Calculated properties

We ran DD-PBE0 on HSE06 geometries on a Mn atom occupying a Ga lattice site complexed with F at an interstitial site in wurtzite GaN (charge 0, spin 3/2, about Cs symmetry, nucleus: Ga with 4 N at 1.94 to 1.98 Å, 3.22 Å from the atom with the most spin) and found that its ⁶⁹Ga quadrupolar coupling constant C$_{Q}$ is 8.70 MHz and its spin-up minus spin-down electron count in the atom's Voronoi cell is 0.010 electrons.
When a Be atom occupying a Ga lattice site complexed with a Ge atom occupying a Ga lattice site in β-Ga$_{2}$O$_{3}$ (C2/m) (charge +1, spin 1/2, on the Ga site with 4 O at a mean 1.84 Å and the Ga site with 4 O at a mean 1.84 Å, about C1 symmetry, nucleus: Ga with 6 O at 1.91 to 2.09 Å, 2.09 Å from the atom with the most spin) is calculated with PBEsol on HSE06 geometries, the ⁶⁹Ga quadrupolar coupling constant C$_{Q}$ is -16.4 MHz and the spin-up minus spin-down electron count in the atom's Voronoi cell is -0.006 electrons.